DFT results

a-InGaZnO₄ at a low density of 5.24 g/cm³, 12 O atoms (those within 4 Å of the defect) at an O vacancy (charge 0; the missing O was bonded to 2 In and 1 Zn; nearest metals In at 1.6 Å, In at 1.7 Å, Zn at 2.2 Å, Ga at 3.2 Å and Zn at 3.3 Å); r2SCAN (remark: not checked against measurements; a learned potential made the glass); mean initial-state ΔE_B(O 1s) relative to the same atoms with no defect: 0.07 eV